r2SCAN, for the best-conducting or the mean polarisation gives D019 Mg3Sn an energy of the lowest plasmon for the best-conducting or the mean polarisation of 12.52 eV.